compound; space group; system; theory; remark; result
carborundum (SiC); F-43m, no. 216; Al_C at the (110) APB, after a lateral shift from the ideal structure, charge state -1; HSE06 on r2SCAN geometries; "not checked against measurements; the reference site may not be converged"; segregation energy at the site closest to the fault plane (negative = bound) -3.813 eV
Si-terminated MnP-type RhSi(011) with one Si atom replaced by W at a depth of 1.4 Å; -; axes chosen so that b < a < c; BEEF-vdW on rescaled rev-vdW-DF2 geometries; "the same calculation in rev-vdW-DF2 missed its lab check on pure metals; a whole plane shifted sideways, so it may depend on the slab's size; reference state: a whole plane shifted sideways, so it may depend on the slab's size"; energy change on moving the impurity to this site from an equivalent site 4.2 Å below the surface -0.21 eV
indium(III) phosphide (InP); F-43m, no. 216; B_In at the (110) APB, after a lateral shift from the ideal structure, charge state 0; r²SCAN; "not checked against measurements; the reference site may not be converged"; segregation energy at the site closest to the fault plane (negative = bound) -0.299 eV
metallic rhodium (Rh); Fm-3m, no. 225; As substituting for Rh at the unstable stacking fault for 1/6[11-2] slip on (111); PBEsol on r2SCAN geometries; not checked against measurements; segregation energy at the site closest to the fault plane (negative = bound) -0.250 eV
Mo; Im-3m; Cr on Mo's site at the coherent twin boundary on (112); RPBE on r2SCAN geometries; "not checked against measurements; the guest's magnetic state differs between sites; this method finds another magnetic state"; "segregation energy at the site closest to the fault plane (negative = bound) 0.089 eV; ΔE_seg (most favorable site near the fault, negative = segregation favored) -0.056 eV"
Ru; P63/mmc; Pd on Ru's site at the I2 stacking fault on (0001); PBEsol on r2SCAN geometries; "not checked against measurements; the reference site may not be converged"; segregation energy at the site closest to the fault plane (negative = bound) -0.375 eV
single Nb-for-Si substitution in the terminating Co/Si plane of CoSi(100); -; -; RPBE on rescaled rev-vdW-DF2 geometries; the same calculation in rev-vdW-DF2 missed its lab check on pure metals; energy change on moving the impurity to this site from an equivalent site 4.4 Å below the surface -0.37 eV
Ir; Fm-3m; Cr on Ir's site at the top of the slip by 1/6[11-2] on (111); RPBE on r2SCAN geometries; not checked against measurements; "segregation energy at the site closest to the fault plane (negative = bound) 0.079 eV; ΔE_seg (most favorable site near the fault, negative = segregation favored) -0.102 eV"
zinc(II) selenide (ZnSe); F-43m, no. 216; Al_Zn at the (111) intrinsic stacking fault, charge state +1; PBEsol on r2SCAN geometries; not checked against measurements; "dopant segregation energy at the site closest to the fault plane, taken from the side of the polar fault with the lower dopant energy, negative values meaning segregation is favored -0.005 eV; dopant segregation energy at the most favorable site near the fault, taken from the side of the polar fault with the lower dopant energy, negative values meaning segregation is favored -0.010 eV"
aluminium (Al); Fm-3m, no. 225; N interstitial at the (111) coherent twin boundary; RPBE on rescaled r2SCAN geometries (VASP); not checked against measurements; defect–fault interaction energy at the energetically preferred fault site, negative if attractive -0.005 eV
aluminium antimonide (AlSb); F-43m, no. 216; H in an interstitial site at the intrinsic (111) stacking fault, charge state +1; HSE06 on r2SCAN geometries; not checked against measurements; minimum segregation energy over sites in the planar fault, for the side of the polar fault on which the defect has the lower energy, negative if bound to the fault -0.032 eV
ruthenium monoaluminide (RuAl); Pm-3m, no. 221; V substituting for Al at the (110) antiphase boundary, fault vector 1/2[1-11], slid laterally off the ideal configuration; r²SCAN; not checked against measurements; "segregation energy at the site closest to the fault plane (negative = bound) 0.076 eV; ΔE_seg (most favorable site near the fault, negative = segregation favored) 0.017 eV"
Ag; Fm-3m; La on Ag's site at the top of the slip by 1/6[11-2] on (111); r²SCAN; not checked against measurements; "segregation energy at the site closest to the fault plane (negative = bound) -0.160 eV; Δγ per 1% of sites (dilute random solution estimate) -5.7 mJ/m²"
wolfram (W); Im-3m, no. 229; Mo substituting for W at the unstable stacking fault for 1/2[11-1] slip on (112); PBEsol on r2SCAN geometries; not checked against measurements; segregation energy at the site closest to the fault plane (negative = bound) -0.064 eV
Cu; Fm-3m; Cl on Cu's site at the coherent twin boundary on (111); RPBE on r2SCAN geometries; not checked against measurements; "segregation energy at the site closest to the fault plane (negative = bound) -0.048 eV; ΔE_seg (most favorable site near the fault, negative = segregation favored) -0.053 eV"
AlN; F-43m; Fe on Al's site at the intrinsic stacking fault on (111), charge 0; r²SCAN; not checked against measurements; "segregation energy at the site closest to the fault plane (negative = bound) 0.096 eV; ΔE_seg (most favorable site near the fault, negative = segregation favored) -0.003 eV; Δγ per 1% of sites (dilute random solution estimate) 2.9 mJ/m²"